First-principles data

An O atom (bonded to 2 Ga and 1 Zn; 2.97 Å from the defect) at an O vacancy holding one H (charge -1; as H on metal; the missing O was bonded to 2 Ga and 2 Zn; nearest metals Zn at 1.3 Å, Zn at 1.6 Å, Ga at 2.3 Å, In at 2.8 Å and Ga at 3.2 Å) in InGaZnO4 quenched into the amorphous state at 3 K ps⁻¹ was studied in LAK on r2SCAN geometries (remark: such values missed their lab check; a learned potential made the glass; it may ionize in a larger cell; metals trap two of the electrons, and in HSE06 such forms are almost never as stable as charge +1), where its ¹⁷O QCC (C_Q) equals 3.69 MHz.

missing O atom near the interface of an Al2O3 film on GaN(0001) (a-Al2O3/GaN(000-1) N-face, interface 2, 1.1 Å into the a-Al2O3, site bonded to 3 Al, E_F = E_VBM(GaN), O2 molecule reference) was studied in HISS (remark: one site in one model; a nearby site is lower; a lower state of another sort isn't counted; a lower structure may be missing; not checked against measurements), where its formation energy (q = +2) equals 2.88 eV.

Within r2SCAN+rVV10, an isolated slab of 8 cation layers cleaved from bulk α-Al2O3 (corundum, R-3c) along the (0001) plane (1 adsorbed H2O per face per 20 Å² surface unit cell, indices based on a 4.8 × 4.8 × 13.0 Å unit cell) (remark: not checked against measurements; sensitive to the arrangement of H) is found to have a magnitude of the vacuum-level step across the film of 0.01 eV and an ionisation energy minus that of the adsorbate-free film (taken from the bulk valence band edge, mean of both sides) of 1.04 eV.

C on O's site in wurtzite ZnO in P63mc (charge -1, spin 1/2, about C1 symmetry, nucleus: O with 4 Zn at 1.95 to 2.03 Å, 3.22 Å from the atom with the most spin) was studied in DFT-HSE06, where its ¹⁷O HFC principal value A_ii (lowest in magnitude) equals -11.7 MHz, its ¹⁷O principal hyperfine coupling constant (middle by magnitude) equals -11.8 MHz, its ¹⁷O principal hyperfine coupling constant (largest in magnitude) equals -24.7 MHz and its core-polarisation term of the isotropic ¹⁷O HFCC equals 3.32 MHz.

Within r2SCAN-D4//ωB97X-D3(BJ), gaseous SbMe2 (name: dimethylantimony) (remark: not checked against measurements) is found to have a vertical ionisation energy (VIE) of 7.66 eV, an adiabatic ionization energy of 7.61 eV, an E(neutral) − E(anion) with both at the neutral equilibrium geometry of 0.66 eV, an EA_ad of 0.76 eV and an E(neutral) − E(anion) at the anion's equilibrium geometry of 0.75 eV.

Br on O's site in alpha-NbO2 in I41/a (on the 16f site with 3 Nb neighbours at a mean 2.04 Å) was studied in DD-RSH-CAM, where its shortest Br–Nb bond length, q = +1 equals 2.48 Å, its magnitude of the Br displacement from its lattice site for defect charge +1 equals 0.09 Å, its shortest Br–Nb bond length, q = 0 equals 2.48 Å and its magnitude of the Br displacement from its lattice site for defect charge 0 equals 0.11 Å.

The reaction O-H* + RuO4 → O-RuO3(OH)* on non-crystalline HfO2 with 6.7 surface OH groups per square nanometer (surface cell area 1.19 nm², p = 10 Pa) was studied in transition-state theory on r2SCAN+rVV10 (remark: this method missed its lab check on sticking probabilities; a structure isn't fully relaxed; one patch of a glass that a learned potential made), where its Arrhenius E_a of the reaction from the adsorbed state at 250 °C equals 1.23 eV, its log10 of the pre-exponential factor for the reaction from the adsorbed state in s⁻¹ at 250 °C equals 11.4, its common logarithm of the forward reaction rate coefficient (per second, from the adsorbed state) at 250 °C equals -0.4 and its log10 of the site-normalised forward rate (s⁻¹) at 250 °C, reverse step neglected equals -4.3.

Within optB88-vdW//rev-vdW-DF2, the reaction MoCl5(g) + 13/2 Si2Cl6(g) → MoSi2(s) + 11 SiCl4(g) (remark: this method missed its lab check, putting depositions too far uphill) is found to have an electronic energy of reaction of -4.25 eV, a ΔG_rxn (200 °C, each gas at 1 bar) of -5.96 eV, a ΔG_rxn (300 °C, each gas at 1 bar) of -6.26 eV and a ΔG_rxn (400 °C, each gas at 1 bar) of -6.55 eV.

TiO2 (anatase, 8 f.u. cell, 1 Si in place of Ti) ((101) film at -2% biaxial strain, space group Cm, the ideal anatase cell's axes) was studied in DFT-PBEsol (remark: not checked against measurements; includes local shifts around the defects), where its mean Ti polar displacement along the a axis equals 0.004 Å, its mean Ti polar displacement along the b axis equals 0.000 Å, its average polar displacement of Ti along c equals 0.010 Å and its ionic polarization P_ion (nominal charges) equals 1.8 μC cm⁻².

Within LAK on r2SCAN geometries, In2O3:Y (Ia-3, [Y] = 9.5×10²⁰ cm⁻³, 3.12% of In sites) (uncharged dopants in a regular array, each next to 6 oxygen atoms, r2SCAN lattice as before doping, point symmetry 2 at the dopant, SOC ignored) (remark: not checked against measurements; another form is close in energy, and other methods may prefer it) is found to have a free carriers per dopant in the host bands of 0.00.

Within ωB97M-V/C-PCM//B3LYP-D4, the aqueous cleavage of the Si-O bond of Si(OH)-O at a bridgehead of the cage Si(OSiH2O)3SiH (a cluster model of SiO2) by acid hydrolysis with H3O⁺ (3 extra explicit H2O, [etchant] = 1 M, associative pathway) (remark: this method missed its lab check; probably too high, as the hydronium must stay beside the bond) is found to have a Gibbs free energy of the product complex relative to the separated reactants at 25 °C of 53.4 kJ mol⁻¹.

gaseous AsHEt (name: ethylhydridoarsenic) was studied in B2GP-PLYP-D3(BJ)//ωB97X-D3(BJ) (remark: not checked against measurements), where its vertical ionisation energy (VIE) equals 8.44 eV, its E(neutral) − E(anion) with both at the neutral equilibrium geometry equals 0.82 eV, its EA_ad equals 0.93 eV and its E(neutral) − E(anion) at the anion's equilibrium geometry equals 0.93 eV.

Within transition-state theory on rev-vdW-DF2//r2SCAN+rVV10, tricarbonyl(trimethylenemethane)ruthenium adsorbed on a full inhibitor layer of tris(dimethylamino)(methyl)silane (bound by SiMe(NMe2)3 + H* → SiC5H15N2* + C2H7N; 1.4 per nm²) on non-crystalline SiO2 with 4.1 surface OH groups per square nanometer (surface cell area 1.45 nm², p = 10 Pa) (remark: not checked against measurements; one patch of a glass that a learned potential made; the slab has a lower form; with estimated vibrations) is found to have a log10 of the equilibrium fractional coverage by the intact molecule at 250 °C, ignoring reactions of -8.8.

Within r2SCAN+rVV10, Y-doped ferroelectric orthorhombic ZrO2 (Pca2_1, 12.5% of cation sites) with charge-compensating vacancies on 3.12% of the O sites and the dopants successively filling adjacent cation planes perpendicular to the a axis (Zr28Y4O62 supercell, zero stress) (remark: the polar phase is strongly distorted) is found to have a volume per cation site of 34.41 Å3 and a mean anion polar displacement (fluorite reference) of 0.172 Å.

Within DFT-PBEsol, Ge on Al's site in θ-CuAl2 in I4/mcm (remark: not checked against measurements) is found to have a lowest principal value of the force dipole tensor (positive when it dilates the crystal) of -0.2 eV, a second-largest principal component of the elastic dipole tensor (positive if the defect expands the lattice) of 0.0 eV and a largest principal value of the elastic dipole tensor (positive for lattice expansion) of 2.0 eV.

Interstitial Zn in diamond (C) (q = -1, 1 unpaired spin, defect density 1e20 cm⁻³, without phonon-carrier scattering) was studied in r2SCAN + T-matrix and Boltzmann transport (remark: this method missed its lab check on dopants that give free carriers; leaves out scattering by the defect's spin or reorientation), where its k_L (T = 300 K, boundary scattering length 20 nm) equals 57.2 W/(m·K), its k_L (T = 300 K, boundary scattering length 100 nm) equals 137 W/(m·K) and its k_L (T = 300 K, boundary scattering length 1000 nm) equals 236 W/(m·K).

Within r2SCAN+rVV10, pentakis(dimethylamido)tantalum adsorbed on a full inhibitor layer of aniline (bound by aniline → C6H6N* + ½ H2; 2.0 per nm²) on bare W(110) (1.48 nm² cell) (remark: not checked against measurements) is found to have an adsorption energy for molecular (undissociated) adsorption, negative if favourable of -1.14 eV.

Within ωB97X-D3(BJ), gaseous CoMe(CO)2 (name: dicarbonyl(methyl)cobalt) is found to have a zero point energy (ZPE) of 1.353 eV.

Within rev-vdW-DF2, CH3C(CH2)NC(CH3)NCCH3 adsorbed on Ni-terminated δ-Ni2Si(100) (axes b < a < c) is found to have a q_ads (Bader) of -0.77 e, a Δφ on adsorption at 1.05 nm² per adsorbate of -1.56 eV and a highest-frequency harmonic mode of the adsorbate of 3107 cm⁻¹.

Within HSE06 ΔSCF on r2SCAN+rVV10 geometries, a Si atom (bonded to 2 H and 2 I) of intact adsorbed SiH2I2 on clean Si(100)-p(2×2) with buckled dimers (coverage = 0.85/nm2) (remark: not checked against measurements; at best metastable, as a reacted form is lower; less sure, as electrons probably drifted into a level that the hole pulls down) is found to have a binding-energy shift ΔE_B of the Si 2p3/2 level from that of Si bound to 2 H and 2 I in gaseous SiH2I2 of -1.04 eV.

Within DFT-r2SCAN, Y at the Si position in beta-SiC (remark: the spin is unsure) is found to have a number of unpaired electrons per defect of charge +1 of 2, a number of unpaired electrons per defect of charge 0 of 1, a number of unpaired electrons per defect of charge -1 of 0.0 and a local magnetic moment on the Y atom in charge state 0, within its PAW sphere of 0.19 μB.

Ta2Si in I4/mcm (0.2 at.% excess Ta) was studied in PBEsol + dilute-defect thermodynamics (remark: the same calculation in r2SCAN missed its lab check on diffusion in compounds; a lower path may exist), where its Q_eff ∥ c (300 °C, Si antisite-vacancy pair, formation + migration) equals 11.84 eV.

Within HSE06 (relaxed in HSE06), one added water molecule (whole or as two hydroxyls) in amorphous In-Ga oxide (In:Ga = 1:2) (at a site beside a void where it rests at charge 0 as two hydroxyls, with O bonded to In at 2.20 Å, In at 2.42 Å, In at 2.51 Å, and O bonded to Ga at 1.94 Å, Ga at 2.00 Å, Fermi level at the conduction band minimum, against water vapour) (remark: a learned potential made the glass; not checked against measurements, and a related check on crystals missed; without dispersion; one site in one model) is found to have a defect formation energy, q = 0 of -0.13 eV.

the loss of one H atom from adsorbed CH2CHCCH to the Mo(111) surface, leaving CH2CHCC* and H* was studied in rev-vdW-DF2 (remark: this method missed its lab check), where its reaction barrier measured from the adsorbed reactant equals 0.37 eV and its transition-state level on the energy profile, with the gas-phase reactant as zero equals -3.72 eV.